Calculated properties

| crystal | symmetry | case | method | remark | result |
|---|---|---|---|---|---|
| Pd-In compound Pd₃In | Pm3̄m, No. 221 | substitutional arsenic on the indium site (As_In), 1 of 8 replaced | AM05 | doubtful: it includes the strain energy of another functional's geometry | substitution energy 0.65 eV |
| AgCuHgSiS4 | I-4 | (100) surface, 8.3 Å film | PBEsol | - | electron affinity 5.59 eV |
| Sc₂CrF₈ (scandium chromium fluoride) | C2/m, No. 12 | - | r²SCAN+rVV10 | doubtful | hole mass (harmonic mean over directions) 3.407 m_e |
| MgZrSc5Sn | Amm2 | - | AM05 | doubtful: it includes the strain energy of another functional's geometry | energy of mixing from MgZr6Sn and MgSc6Sn in the P-6m2 structure 15.46 meV/atom |
| Zr-Fe-Co compound ZrFeCo₄ | F4̄3m, No. 216 | - | SOGGA11 | - | magnetic moment 1.23 μB per atom |
| Ta-Ga-Al compound TaGa₂Al | I4/mmm, No. 139 | (100) facet, 15.2 Å slab | MS-B86bl | doubtful: it includes the strain energy of another functional's geometry | surface energy 1.68 J/m² |
| Ti3Cu4Al2 | P-3m1 | (11-20) surface, 6.4 Å film | PBEsol | - | density of states within about 0.2 eV of the Fermi level 0.803 states/eV per atom; spin polarisation near the Fermi level -2.51 %; largest spin moment on one atom 0.626 μB |
| PtNiAl2 | Fm-3m | (110) surface, 8.4 Å film | r2SCAN | - | mean distance to the nearest neighbour 2.498 Å; distance between the film's outermost nuclei 6.429 Å; shortest distance between two atoms 2.416 Å |
| BaCaY₄O₈ (barium calcium yttrium oxide) | F4̄3m, No. 216 | - | PBEsol | - | mean electronic relative permittivity 3.886; long-wavelength refractive index (mean over directions) 1.971; birefringence (extraordinary less ordinary index) 0.000 |
| (100) Zr₄NS surface | I4₁md, No. 109 | 7.9 Å slab | PBEsol | - | surface energy 1.72 J/m² |
| Hf-Pd-Sn compound HfPd₂Sn | - | thin (110)-oriented layer, approx. thickness 9 Å, Zr instead of the outermost Hf | HSEsol | - | work function 4.15 eV |
| Fe-Co-Ni compound Fe₂CoNi | Pmmm, No. 47 | - | PBEsol | - | density of states within about 0.2 eV of the Fermi level 1.104 states/eV per atom; mean Fermi velocity 2.793 10⁵ m/s; spin polarisation near the Fermi level -36.24 %; shear modulus (Hill average) 76.08 GPa; Young's modulus (Hill average) 201.1 GPa; largest spin moment on one atom 2.467 μB |
| CuIn2AsSe2 | I-4m2 | - | r2SCAN | - | volume 25.9 Å³ per atom |
| Sn₂Pb₄S₃Se₃ | P1, No. 1 | - | LDA | - | theoretical widest gap near the Fermi level 0.206 eV; theoretical gap between filled and empty levels 0.206 eV |
| Co₃RuGe₃Si | R3, No. 146 | neutral ruthenium on the germanium site (Ru_Ge), 32 atoms per supercell | r2SCAN | - | density of states within about 0.4 eV of the Fermi level 0.447 states/eV per atom; spin polarisation near the Fermi level -20.07 %; net spin moment of the cell 12.27 μB; largest spin moment on one atom 1.205 μB |
| (100) perovskite IrSrO₃ surface | Pnma, No. 62 | 8.4 Å slab | PET-OMat-S (machine-learned potential) | doubtful: the cells may differ in a second way, such as a distortion that only some of them made, so their differences needn't come from the stated change | surface energy 1.06 J/m² |